A (10-10) film of SnAs (about 10 Å thick, with P for the outermost As) was studied in DFT (PBEsol), where its work function φ equals 4.94 eV.
Within HSE03, Ga$_\text{Mg}$ in hexagonal MgCuP (space group P6$_3$/mmc) (25% Ga doping) is found to have a N(E) within ~0.4 eV of E$_F$ of 0.143 states/eV per atom.
Within DFT (PBEsol), the orthorhombic Al$_3$PAs$_2$(110) surface (space group Cmc2$_1$) (11.9 Å thin film) is found to have an E$_{vac}$ − E$_{CBM}$ of 3.94 eV.
Within vdW-DF3-opt2, rhombohedral ordered Sc$_{0.25}$In$_{0.5}$Al$_{0.25}$N (space group R3m) is found to have a calculated band gap of 1.52 eV.